Calculated properties

When a Si atom (in ClH2Si; bonded to 2 H and Cl, and to Ge of the surface) of reacted SiH2Cl2 (split into ClH2Si (on Ge) and Cl (on Si)) on bare Si0.5Ge0.5(100), with buckled dimers (p(2×2)) (coverage 0.82 per nm²) is calculated with r2SCAN+rVV10 (remark: one random arrangement of the alloy; other products may be lower), the bond length Si-H is 1.48 Å, the bond length Si-Cl is 2.08 Å, the bond length Si-Ge (to the surface) is 2.37 Å and the height above the adsorbate-free surface's top heavy atom is 1.7 Å.

We ran r2SCAN+rVV10 on a Si atom (bonded to 2 H and 2 N, and to 2 Cu of the surface) of intact adsorbed SiH2(NEt2)2 on clean Cu(111) (coverage 0.67 per nm²) and found that its bond length Si-H is 1.63 Å, its shortest bond length Si-N is 1.71 Å, its longest bond length Si-N is 1.79 Å, its shortest bond length Si-Cu (to the surface) is 2.34 Å, its longest bond length Si-Cu (to the surface) is 2.36 Å and its height above the adsorbate-free surface's top heavy atom is 2.0 Å.